Q: What does revPBE give for wurtzite boron monoarsenide (P6$_{3}$mc) (remark: doubtful: it includes the strain energy of another functional's geometry)?
A: The energy relative to the zinc blende structure is 9.97 meV/atom.

Task: estimate the MEAM (force field) result for aluminium nitride (Fm-3m).
Answer: energy relative to the zinc blende structure 36.25 meV/atom

Q: What does DFT-LDA give for rock-salt cadmium(II) sulfide (Fm-3m) (NaCl-type starting structure) (remark: doubtful: it includes the strain energy of another functional's geometry)?
A: The energy relative to the zinc blende structure is 69.03 meV/atom.